With r2SCAN+rVV10//rev-vdW-DF2, we obtain for Al(CH3CH(CH2)CH3)2I adsorbed on Al/Cu-terminated θ-CuAl2(101) (remark: the same calculation in rev-vdW-DF2 missed its lab check; some starts fell apart, so it may be short-lived) an adsorption energy (negative if bound) of -1.70 eV and a formation energy (against Al(s), CH4(g), HI(g) and H2(g)) of 3.01 eV.
Calculations on SiMe3Cl adsorbed on fluorinated rutile GeO2(110), with 5.6 terminal F and 5.6 bridging F per nm² (coverage 0.93 per nm², intact) with rev-vdW-DF2//r2SCAN+rVV10 (remark: not checked against measurements; depends on the slab's thickness) yield an adsorption energy (negative if bound) of -0.39 eV.
Calculations on B2H6 adsorbed on fluorinated rutile TiO2(110) with 5.2 terminal and 5.2 bridging F per nm² (coverage 0.87 per nm², intact) with RPBE-D3//r2SCAN+rVV10 (remark: not checked against measurements; depends on the slab's thickness; the surface is metastable, as it has a lower form; at best metastable, as a reacted form is lower in r2SCAN+rVV10) yield an adsorption energy (negative if bound) of -0.22 eV.
Calculations on H2 on Al/Co-terminated CoAl(110) with 7.7 preadsorbed CH3 per nm² (0.91 nm² cell) with rev-vdW-DF2 (remark: this method missed its lab check on clean surfaces; it may split as it lands) yield an adsorption energy (negative if bound) of -0.07 eV.
With RPBE//rev-vdW-DF2, we obtain for incoming I atom adsorbed on Ru(0001) with 5.9 CH3 per nm² already on the surface (1.02 nm² cell) (remark: the same calculation in rev-vdW-DF2 missed its lab check on clean surfaces) an adsorption energy (negative if bound) of -2.70 eV and a change in adsorption energy from the clean surface (positive if weaker) of 0.27 eV.
With rev-vdW-DF2, we obtain for SiH2I2 adsorbed on bare Cu(100) (coverage 0.99 per nm², intact) (remark: the same calculation in r2SCAN+rVV10 missed its lab check; at best metastable, as a reacted form is lower in r2SCAN+rVV10) an adsorption energy (negative if bound) of -1.08 eV.
With ωB97M-V//r2SCAN+rVV10, we obtain for BCl3 adsorbed on bare α-Al2O3(1-102) (coverage 0.82 per nm², intact) (remark: not checked against measurements) an adsorption energy (negative if bound) of -2.86 eV.
With ωB97M-V//r2SCAN+rVV10, we obtain for CF4/hydroxylated bixbyite In2O3(111), bridging OH density 3.4 nm⁻² (coverage 0.56 per nm², intact) (remark: not checked against measurements) an adsorption energy (negative if bound) of -0.33 eV.
With r2SCAN+rVV10, we obtain for SiH2Cl2/Re(0001), clean surface (coverage 0.95 per nm², intact) (remark: this method missed its lab check; partly dissociated, with a bond stretched by over 18%; at best metastable, as a reacted form is lower in r2SCAN+rVV10) an adsorption energy (negative if bound) of -3.01 eV.
With rev-vdW-DF2, we obtain for SiH4 on the (211) surface of iridium precovered with 14.6 fluorine atoms per nm² (1.09 nm² cell) (remark: this method missed its lab check on clean surfaces; the layer rearranges into a lower form than its reference; it may split as it lands) an adsorption energy (negative if bound) of -0.83 eV.
With rev-vdW-DF2, we obtain for WOF3 on the Si-terminated tetragonal WSi2(112) surface at an initial O coverage of 12.9 atoms/nm² (1.24 nm² cell) (remark: this method missed its lab check on clean surfaces; the surface itself rearranges; the layer rearranges into a higher form than its reference, and a lower one may exist; may include a further rebuilding of the surface) an adsorption energy (negative if bound) of -1.97 eV.
With r2SCAN+rVV10, we obtain for pyridine adsorbed on TiN(111), with a full layer of F in the places of the next N (coverage 1.08 per nm², intact) (remark: not checked against measurements; an idealized termination) an adsorption energy (negative if bound) of -0.46 eV.